First-principles data

We ran r²SCAN+rVV10 on triclinic Ba5O12SrTe2 (space group No. 2) and found that its shear modulus is 32 GPa and its Young's modulus is 88 GPa.
When hexagonal AlO5ScZn2 (space group No. 194) is calculated with r²SCAN, the formation energy is -2.70 eV/atom.
When cubic Pb3Sr4Tl (space group No. 229) is calculated with r²SCAN, the formation energy is -0.62 eV/atom.
We ran r²SCAN on tetragonal RuTa3 (space group No. 123) and found that its density is 15.91 g/cm³, its energy above competing phases is -28 meV/atom, its cohesive energy is 7.85 eV/atom and its states at Fermi level is 0.36 per eV per atom.
When tetragonal AgI (carriers: both) is calculated with PBEsol, with the gap widened to HSE06's, the electronic permittivity with the gap widened to HSE06's is 5.1 and the static permittivity with the gap widened to HSE06's is 9.7.
We ran DFT-LDA on Th2AsI2 (space group R-3m) and found that its volume is 31.9 Å³/atom.
We ran Meep, on PBEsol on hexagonal AsMo2Si (space group No. 187) (gap: HSE06) and found that its mask's difference in best focus between two pitches is 5.1 nm and its contrast of the mask's dense lines is 95.8 %.
We ran r²SCAN on NiPtS2 (space group I4122) and found that its volume is 17.3 Å³/atom.